| Compound | Symmetry | System | Method | Remark | Result |
|---|---|---|---|---|---|
| monoclinic HfO2 | P2_1/c | Os at the Hf position, spin-polarized, total moment 2 μB at charge state +2 and 3 μB at charge state +1 | HSE06 hybrid DFT | a lower electronic state was found; such energies were too low in their lab check | classical (Franck-Condon) emission energy for radiative electron capture at charge +2 2.66 eV |
| diamond cubic Si | Fd-3m | Te on Si's site next to a vacancy of Si, net spin 1 μB at charge +1 and 2 μB at charge 0 | DD-r²SCAN | the spin is unsure; such values missed their lab check | classical (Franck-Condon) emission energy for radiative electron capture at charge +1 0.47 eV; E_opt (vertical), electron photoionization to the conduction band from charge 0 0.85 eV; vertical photoluminescence energy for hole capture at charge 0 0.30 eV; Franck-Condon photoionization energy for hole release from charge +1 0.68 eV |